Calculated properties

Task: estimate the r²SCAN-D4//ωB97X-D3(BJ) result for the gas-phase ion-pair formation e⁻ + W(SiMe3)F5 → W(SiMe3)F4⁺ + F⁻ + e⁻ (remark: not checked against measurements; a ground state's spin is unsure).
Answer: thermochemical threshold E_th(0 K) 8.75 eV

Task: estimate the rev-vdW-DF2 result for CHCHCO adsorbed on the Rh(211) surface (remark: this method missed its lab check).
Answer: E_f [CH₄(g)/H₂O(g)/H₂(g) reference] 2.95 eV